First-principles data

- (100) silicon with a 2×1 dimer reconstruction and every dimer atom singly Cl-terminated, etch step (*Si)2(*SiCl)CCl → the surface without it + CCl2(g) (CCl2 leaving, with its neighbour's Cl; C in place of the reacting Si atom), 1.18 nm² surface cell: r2SCAN+rVV10 (remark: for the first to leave a perfect terrace; other bonds change too) ZPE correction to ΔE to the separated products -0.15 eV